First-principles data

compound, space group, system, method, remark, result
diamond cubic Si, Fd-3m, "interstitial Sc, net spin 2 μB at charge +1 and 3 μB at charge 0", DFT-r2SCAN, the spin is unsure, "generalized coordinate change ΔQ, charge states +1/0 0.71 amu^½ Å; largest single-atom relaxation between charge states +1 and 0 0.05 angstrom"
anatase (TiO₂), -, Siᵢ defect, DFT-HSE06, -, minimum Si–O interatomic distance in charge state +4 1.67 angstrom
a-InGaZnO (In:Ga:Zn = 3:1:2), -, "In atom (bonded to 7 O at 2.10 to 2.64 Å), defect-free, quenched sample 7", r2SCAN with semicore states, "such values missed their lab check, which had only other elements; a learned potential made the glass", C_Q(¹¹⁵In) 288 MHz
"surface reaction SiClN(CH₃)₂(a) → N(CH₃)₂(a) + SiCl(a) over Ni-terminated Ni₂Si(100) (δ phase, axes b < a < c)", -, -, rev-vdW-DF2, this method missed its lab check, "ETS − EIS, with the adsorbed reactant as initial state 1.05 eV"
MoP, "P6̄m2, hexagonal", "WC-type structure, in tension along [2-1-10], other stresses relaxed", DFT-r2SCAN, -, effective elastic modulus of the slowest sound wave at tensile strain ε = 12.5% 44.2 GPa
elementary step *Al(C₂H₅)₂(acac) → *Al(C₂H₅)₂ + *acac on the Al/Sc termination of Al₃Sc(111), -, acac: acetylacetonate, rev-vdW-DF2, DFT didn't follow the whole path, "d(Al–O) at the transition state for the bond being cleaved 1.88 angstrom; absolute value of the transition-state imaginary frequency, frozen slab 63 cm^-1; net adsorbate charge at the transition state from Bader analysis -1.89 e; ZPE correction to Ea,fwd -0.02 eV"
a 4-atom Ti cluster on monolayer 1T-HfS2, -, unreacted with the surface, r2SCAN+rVV10, this method missed its lab check, energy of the heaped or upright form less the flat-lying form 0.07 eV
Ca-doped polar orthorhombic ZrO₂ (Pca2₁) with Ca on 3.12% of cation sites and charge-compensating vacancies on 1.56% of O sites, -, "(111) film at -2% biaxial strain, one quasi-random Zr31CaO63 cell, single domain, axis 1 the long one and 3 along the polarization as counted from fluorite", r2SCAN+rVV10, not checked against measurements, C11 404 GPa; C22 383 GPa; C33 366 GPa; C23 128 GPa; C13 132 GPa; C12 170 GPa